Relaxed structures from a DFT study of the reaction SiH3CH3* → CH3* + SiH3* on Si-terminated tetragonal WSi2(112) precovered with 4.8 CH3 per nm²

They can include metastable forms and reference structures, such as a clean host or a free molecule. Learned potentials proposed many of the starting structures, and made any amorphous part.

A slab (C6H18Si60W24), relaxed in rev-vdW-DF2 with the first 48 atoms held:
108
Lattice="12.8777 0 0 -3.2607 9.6582 0 0 0 27.5" pbc="T T F"
Si 3.079 3.092 6
Si 9.518 3.092 6
Si -0.154 6.311 6
Si 6.285 6.311 6
Si 3.051 9.531 6
Si 9.49 9.531 6
Si 5.51 2.3 6.67
Si 11.949 2.3 6.67
Si 2.276 5.519 6.67
Si 8.715 5.519 6.67
Si -0.957 8.739 6.67
Si 5.482 8.739 6.67
W 1.479 1.485 7.322
W 7.918 1.485 7.322
W 4.685 4.705 7.322
W 11.124 4.705 7.322
W 1.451 7.924 7.322
W 7.89 7.924 7.322
Si 3.887 0.671 7.973
Si 10.326 0.671 7.973
Si 0.654 3.89 7.973
Si 7.093 3.89 7.973
Si 3.86 7.109 7.973
Si 10.299 7.109 7.973
Si 3.085 3.098 8.643
Si 9.524 3.098 8.643
Si -0.148 6.317 8.643
Si 6.29 6.317 8.643
Si 3.057 9.537 8.643
Si 9.496 9.537 8.643
W 5.493 2.283 9.294
W 11.932 2.283 9.294
W 2.26 5.503 9.294
W 8.699 5.503 9.294
W -0.973 8.722 9.294
W 5.465 8.722 9.294
Si 1.462 1.468 9.946
Si 7.901 1.468 9.946
Si 4.668 4.688 9.946
Si 11.107 4.688 9.946
Si 1.435 7.907 9.946
Si 7.874 7.907 9.946
Si 3.893 0.676 10.616
Si 10.332 0.676 10.616
Si 0.66 3.896 10.616
Si 7.099 3.896 10.616
Si 3.866 7.115 10.616
Si 10.304 7.115 10.616
W 9.514 3.091 11.232
W 3.08 3.101 11.26
W -0.15 6.31 11.263
W 6.294 6.322 11.253
W 3.058 9.542 11.267
W 9.492 9.538 11.258
Si 5.52 2.298 11.899
Si 11.955 2.261 11.872
Si 2.273 5.518 11.886
Si 8.71 5.489 11.906
Si -0.961 8.752 11.887
Si 5.471 8.752 11.899
Si 7.942 1.511 12.74
Si 11.081 4.748 12.657
Si 1.439 1.457 12.828
Si 4.661 4.678 12.784
Si 1.419 7.903 12.83
Si 7.865 7.898 12.779
W 3.906 0.693 13.132
W 3.877 7.121 13.131
W 10.316 7.133 13.135
W 10.339 0.684 13.169
W 0.675 3.929 13.167
W 7.123 3.915 13.159
Si 6.246 6.273 13.847
Si 3.037 3.067 13.857
Si -0.209 6.301 13.875
Si 3.025 9.516 13.862
Si 9.423 9.491 13.893
Si 11.582 2.749 14.209
Si 5.452 2.442 14.53
Si 9.161 2.856 14.489
Si 2.275 5.639 14.513
Si 8.743 5.588 14.505
Si 5.564 8.691 14.526
Si -0.973 8.845 14.503
C 8.945 2.415 16.337
H 8.27 1.552 16.416
C 5.299 2.429 16.431
C 2.253 5.625 16.415
C 8.664 5.856 16.394
C 5.533 8.537 16.433
C -0.965 8.844 16.406
H 8.555 6.939 16.564
H 4.415 1.857 16.749
H 5.399 7.482 16.715
H 2.042 0.196 16.767
H 9.909 2.128 16.784
H 5.205 3.467 16.79
H 1.482 4.949 16.811
H 3.24 5.306 16.786
H 2.07 6.647 16.782
H -1.685 8.123 16.819
H 0.046 8.597 16.767
H 6.193 1.992 16.899
H 8.513 3.242 16.916
H 7.821 5.334 16.87
H 9.606 5.533 16.865
H 6.47 8.914 16.87
H 4.695 9.108 16.86
